Simulation summary

When C on O's site next to Ga on Hf's site in HfZrO4 in Pc (polar orthorhombic phase, Hf and Zr in alternate (001) planes, charge +3, at a 3-fold site of O, C1 symmetry, local vibrational mode: the highest of 4) is calculated with HSE06 at r2SCAN's lattice (remark: its lab check passed, but had no case like this; the structure may be metastable in r2SCAN), the harmonic wavenumber is 1166 cm-1.

When P on Si's site next to a vacancy of Si in 4H-SiC in P63mc (4H polytype, charge -3, Cs symmetry, local vibrational mode: the highest of 3 found about its light atoms, mainly a stretch of C-P) is calculated with HSE06 at r2SCAN's lattice (remark: the defect has a further local mode, which wasn't calculated), the harmonic wavenumber is 1049 cm-1.